Calculated properties

At the PBEsol + transition-state theory with r2SCAN vibrations level, Al_Hf-V_Hf pair in HfAl₃ in I4/mmm (D022 structure) (remark: the same calculation in r2SCAN missed its lab check on diffusion in compounds; its lowest form is 2 × Hf vacancy plus Al interstitial) shows a log10 of the defect diffusivity in the basal plane in cm²/s at 300 °C of -26.9.
At the r2SCAN + transition-state theory with r2SCAN vibrations level, Vac_{Rh} in RhSi in Pnma (remark: this method missed its lab check on diffusion in compounds; a lower path may exist) shows a lg D of the migrating defect in the [010] direction (b axis), D in cm² s⁻¹, 300 °C of -25.0.
According to PBEsol + transition-state theory with r2SCAN vibrations, the Al vacancy on Al/Cu-terminated C2/m CuAl(20-1) (ideal cut, cell with β = 125°) (remark: the same calculation in r2SCAN missed its lab check on pure metals' adatoms; a lower form of the defect may exist; another, rearranged cut of this plane is lower; this ideal face wouldn't be stable in equilibrium) has a log10 of the in-plane defect diffusivity perpendicular to [01̄0] in cm²/s at 300 °C of -8.7, a log10 of the surface diffusion coefficient for mass transport times layer thickness, δD_s in cm³/s, at 100 °C across [01̄0] for the stoichiometric crystal of -34.4, a log10 of the surface diffusion coefficient for mass transport times layer thickness, δD_s in cm³/s, at 300 °C across [01̄0] for the stoichiometric crystal of -25.3 and a log10 of the surface diffusion coefficient for mass transport times layer thickness, δD_s in cm³/s, at 400 °C across [01̄0] for the stoichiometric crystal of -22.8.
According to PBEsol + transition-state theory with r2SCAN vibrations, an adsorbed silicon atom on the Nb/Si-terminated (112̄0) facet of NbSi₂ in the C40 structure (ideal cut, lowest-energy termination) (remark: the same calculation in r2SCAN missed its lab check on pure metals' adatoms; this ideal face wouldn't be stable in equilibrium) has a log10 of the in-plane defect diffusivity perpendicular to [001] in cm²/s at 300 °C of -11.2.
According to PBEsol + transition-state theory with r2SCAN vibrations, Vac_{Si} in TiSi in Pnma (remark: the same calculation in r2SCAN missed its lab check on diffusion in compounds) has a log10 of the defect diffusion coefficient along the c axis in cm²/s at 300 °C of -25.6.
According to PBEsol + transition-state theory with r2SCAN vibrations, Alᵢ in TiAl₂ in Cmmm (with the a axis shorter than b) (remark: the same calculation in r2SCAN missed its lab check on diffusion in compounds) has a lg D of the migrating defect in the [010] direction (b axis), D in cm² s⁻¹, 300 °C of -16.0.
At the r2SCAN + transition-state theory with r2SCAN vibrations level, the Cu adatom on Al-terminated θ-CuAl2(211) (ideal cut, lowest-energy termination) (remark: this method missed its lab check on pure metals' adatoms; a lower path may exist; this ideal face wouldn't be stable in equilibrium) shows a log10 of the defect diffusion coefficient along [1̄11] in cm²/s at 300 °C of -10.2.
According to RPBE + transition-state theory with r2SCAN vibrations, Vac_{Al} in AlRe₂ in I4/mmm (remark: the same calculation in r2SCAN missed its lab check on diffusion in compounds) has a log10 of the defect diffusivity in the basal plane in cm²/s at 300 °C of -27.5.